First-principles data

Q: What does DFT (PBEsol) give for hexagonal Nb-Ni compound NbNi7 [P-6m2]?
A: The lowest optical phonon at the zone centre (negative if imaginary) is 123.0 cm⁻¹.

Task: estimate the DFT (PBEsol) result for tetragonal CuAl3P2Se2 [P-4m2].
Answer: energy of formation -0.58 eV per atom

Task: estimate the PBEsol+SOC result for Mg4MnPd5 [P4/mmm] (remark: not the ground state).
Answer: calculated band gap 0.00 eV

Q: What does hybrid DFT (HSE06) give for tetragonal Co-Al-Cu compound Co5AlCu [I4mm] (+1.6% equibiaxial strain in (001), other strain components zero) (remark: doubtful: the cells may be in different spin or electronic states, so their differences needn't come from the stated change)?
A: The density of states within about 0.2 eV of the Fermi level is 0.228 states/eV per atom, the spin polarisation near the Fermi level is 7.64 %, the largest spin moment on one atom is 2.220 μB, the energy relative to the unstrained cell is -0.860 meV/atom and the mean in-plane stress, positive in tension is 0.342 GPa.

Task: estimate the WC result for rhombohedral CdSiBr6 [R-3].
Answer: elastic constant C33 67.56 GPa, elastic constant C44 16.34 GPa, Poisson's ratio (Hill average) 0.290, longitudinal speed of sound in a polycrystal 3.269 km/s, transverse speed of sound in a polycrystal 1.779 km/s and elastic Debye temperature 199.0 K

Q: What does rSCAN give for monoclinic magnesium cadmium zinc selenide (Mg2CdZnSe4) [Cm]?
A: The mean electron mass is 0.15 electron masses.

Q: What does hybrid DFT (HSE06) give for rhombohedral Rh-Co-Pt-Al compound Rh2CoPtAl4 [R-3m]?
A: The volume is 13.2 Å³ per atom.

Q: What does SevenNet-0 (machine-learned potential) give for MgZnS2 [R3m]?
A: The energy of formation is -1.10 eV per atom.

Task: estimate the hybrid DFT (HSE06) result for orthorhombic Mg-Ni compound MgNi2 [Pnma].
Answer: density of states within about 0.4 eV of the Fermi level 0.482 states/eV per atom

Task: estimate the DFT (PBEsol) result for tetragonal Hf-Zr-Co compound Hf2ZrCo3 [P4/mmm] (remark: without LO-TO splitting).
Answer: top optical phonon 188 cm⁻¹

Task: estimate the PBEsol+DMFT result for tetragonal Ta-Co compound TaCo [P4/mmm].
Answer: largest lasting moment of a d shell in the paramagnet 0.232 μB, largest instantaneous moment of a d shell 1.473 μB and mass enhancement of the quasiparticles 1.299

Task: estimate the DFT (PBEsol) result for YFe2NiGa4 [R-3m].
Answer: volume 14.6 Å³ per atom

Q: What does r2SCAN50 give for monoclinic hafnium silver zinc fluoride (Hf2Ag2ZnF14) [C2/m] (under 7.5 GPa pressure)?
A: The calculated band gap is 3.04 eV.

Q: What does DFT (r2SCAN) give for TiTaO4 [P21/c]?
A: The largest spin moment on one atom is 0.796 μB.

Task: estimate the DD-RSH-CAM result for hexagonal cesium scandium sulfide (CsScS2) [P63/mmc] (under 1 GPa pressure).
Answer: calculated band gap 3.25 eV

Task: estimate the DFT (r2SCAN) result for HP3-SiS2.
Answer: hole mass (harmonic mean over directions) 1.141 m_e